First-principles data

When hexagonal boron phosphide (BP) [P63/mmc] is calculated with HLE17 (remark: doubtful), the electron effective mass is 0.33 m0. In experiments on BP (zincblende, F-43m), the electron mass is 0.67 m_e (300 K).
We ran GGA-PBEsol on tetragonal AlMg2NaSe4 [I-42m] and found that its electron effective mass is 0.20 m0.
When tetragonal LaGeO2Br [I4mm] is calculated with TASK, the electron effective mass is 0.71 m0.
We ran TASK on beta-acetonitrile (C2H3N) (at a pressure of 4 GPa) and found that its electron effective mass is 1.02 m0.
When triclinic PdTe2Br6 [P-1] (at a pressure of 2 GPa) is calculated with r²SCAN+D3(BJ), the electron effective mass is 0.50 m0.
We ran HSE06+D3 on BiBr3 [R-3] and found that its electron effective mass is 0.71 m0.
We ran r²SCAN+D3(BJ)-ATM on triclinic C14H16Cl2N2O6 [P-1] (at a pressure of 2 GPa) (remark: doubtful) and found that its electron effective mass is 6.52 m0.
We ran WC on tetragonal cadmium silicon phosphide (CdSiP2) [I-42d] (uniaxially strained by -1.6% along [110]) and found that its electron effective mass is 0.33 m0.